According to DFT-r2SCAN, a vacancy of S next to interstitial H in zinc-blende ZnS (F-43m) (charge +1, C2v symmetry, atom: the defect's H, with 2 Zn as neighbours) has a Zn-H-Zn angle of 135 deg.